First-principles data

compound, symmetry, case, method, remark, enthalpy of formation [eV atom⁻¹]
BaSiGe, P2/m, superlattice period 1 + 1, LDA, doubtful: it includes the strain energy of another functional's geometry, -0.5
ZrNbC, P-3m1, 2 + 2 superlattice, HSE, doubtful: it includes the strain energy of another functional's geometry, -0.7
NbMoCN, P6̄m2, superlattice period 4 + 4, GGA-PBEsol, -, -0.5
Rb₂Pb₂AsBi, P3m1, -, TM, -, -0.2
ordered CuAl₀.₅Ga₀.₅Te₂, I4̄, superlattice period 1 + 1, PET-MAD-S 1.6 (machine-learned potential), -, -0.4
ordered GeAs₀.₅P₀.₅, Aem2, superlattice period 2 + 2, GGA-PBEsol, -, 0.0
Ag₄InBi, F4̄3m, -, r2SCAN+D3(BJ)-ATM, -, 0.1
V3Cr3Sn2, R32, 1 + 1 superlattice, SevenNet-0 (machine-learned potential), -, 0.0